Calculated properties

S diffusion along the coherent interface of Ir(111) with Ru(0001) (1:1 coincidence cell, rotation angle 0°, Ru strained by 0.5% and 0.5%) was studied in PBEsol (remark: the same calculation in r2SCAN missed its lab check; an idealized interface), where its S–V pair migration energy along [-101] (Ir sites) equals 1.87 eV, its S–V pair migration energy along [1-21] (Ir sites) equals 1.87 eV, its S interstitial(cy) migration barrier along [-101] equals 1.04 eV and its S interstitial(cy) migration barrier along [1-21] equals 1.04 eV.

Within PBEsol, diffusion of S along the Σ11 (113)[1-10] symmetric tilt GB in fcc Ir (remark: the same calculation in r2SCAN missed its lab check) is found to have a S–V pair migration energy along [1-10] (Ir sites) of 2.00 eV, a S–V pair migration energy along [33-2] (Ir sites) of 2.59 eV, a S interstitial(cy) migration barrier along [1-10] of 1.93 eV and a S interstitial(cy) migration barrier along [33-2] of 2.28 eV.